{"compound": "gas-phase reaction Al(C2H5)2Cp → AlH(C2H5)Cp + C2H4", "method": "transition-state theory on ωB97M(2)//PBE0-D3(BJ) with Lindemann falloff", "remark": "the same calculation in ωB97M-V missed its lab check on main-group rates", "log10 of the first-order rate constant in s⁻¹ at 300 °C under 100 Pa of N₂": -2.5}
{"compound": "methylated silica glass (SiCOH) with equal numbers of methyl groups and Si atoms (simulation cell Si₂₂C₂₂O₃₃H₆₆)", "system": "reaction Si-CH3 + HCl → Si-Cl + CH4 of one molecule with one Si-CH3 bond, for one representative 1.84 Å Si–C bond, attacked Si coordinated by 3 O and 1 C, leaving C by 3 H and 1 Si, at 111°, 111° and 111° to the breaking bond", "method": "transition-state theory on r²SCAN+rVV10", "remark": "not checked against measurements; the glass is a bond-switching model; may be several orders of magnitude too high; no tunnelling or back reaction", "log10 of the rate constant in s⁻¹ from the pre-reaction complex at 25 °C": -23.3, "log10(r/s⁻¹) for the per-bond rate r at 25 °C and an equilibrium gas pressure of 1 bar": -23.4}
{"compound": "outward diffusion of N at the Al/Ir-terminated IrAl(110) surface", "system": "2.0 N atoms/nm², from its most stable site up to 2.15 Å deep to that on the surface", "method": "r²SCAN+rVV10 + harmonic transition-state theory on rescaled rev-vdW-DF2 geometries and vibrations", "remark": "not checked against measurements", "log₁₀(k/s⁻¹) at 200 °C": 11.0, "log₁₀(k/s⁻¹) at 300 °C": 11.4, "log₁₀(k/s⁻¹) at 400 °C": 11.6}
{"compound": "gas-phase reaction Al(CH3CH(CH2)CH3)2(CH3) → AlH(CH3CH(CH2)CH3)(CH3) + CH3C(CH2)CH3", "method": "transition-state theory on ωB97M-V//PBE0-D3(BJ) with Lindemann falloff", "remark": "this method missed its lab check on main-group rates", "log10 of the first-order rate constant in s⁻¹ at 300 °C under 100 Pa of N₂": 2.8}
{"compound": "C diffusion into the Si-terminated Mo₃Si(110) surface", "system": "1.5 × 10¹⁴ C atoms/cm², from the preferred adsorption site to the preferred site up to 2.15 Å below the surface", "method": "BEEF-vdW + harmonic transition-state theory on rescaled rev-vdW-DF2 geometries and vibrations", "remark": "not checked against measurements", "log₁₀(k/s⁻¹) at 200 °C": 5.8, "log₁₀(k/s⁻¹) at 300 °C": 7.0, "log₁₀(k/s⁻¹) at 400 °C": 7.9}
{"compound": "vitreous SiO₂", "system": "reaction Si-O + HF → Si-F + H-O of one molecule with one Si-O bond, single typical site: bond length 1.63 Å, Si under attack with 4 O neighbors, departing O with 2 Si neighbors and a bond angle of 128°", "method": "transition-state theory on r²SCAN+rVV10", "remark": "not checked against measurements; a learned potential made the glass; may be several orders of magnitude too high; no tunnelling or back reaction", "log10 of the rate constant in s⁻¹ from the pre-reaction complex at 25 °C": -8.5, "log10(r/s⁻¹) for the per-bond rate r at 25 °C and an equilibrium gas pressure of 1 bar": -8.7}
{"compound": "inward H diffusion at Rh(110)", "system": "H areal density 1.6 × 10¹⁴ cm⁻², depth 0–2.15 Å → 2.15–4.3 Å, lowest-energy subsurface site in each range, w/o tunneling", "method": "rev-vdW-DF2 + harmonic transition-state theory", "log₁₀(k/s⁻¹) at 200 °C": 7.8, "log₁₀(k/s⁻¹) at 300 °C": 8.7, "log₁₀(k/s⁻¹) at 400 °C": 9.3}
{"compound": "amorphous Si₂₈B₂₄N₅₄C₈H₁₀ cell representing SiBCN with 8 at.% H", "system": "reaction B-C + NH3 → B-NH2 + H-C of one molecule with one B-C bond, attack on B (linked to 2 N, 1 C) with C leaving (linked to 3 B, 1 Si, at 104°/113°/133° to the breaking bond), for one representative linkage of 1.62 Å", "method": "transition-state theory on r²SCAN+rVV10", "remark": "not checked against measurements; the glass is a bond-switching model; other bonds change too; this glass's gap and easiest reactions may be those of defects; includes the molecule's move from another atom, where it may react more easily; no tunnelling or back reaction", "log10 of the rate constant in s⁻¹ from the pre-reaction complex at 400 °C": -8.1, "log10 of the rate constant in s⁻¹ from the pre-reaction complex at 900 °C": 0.8}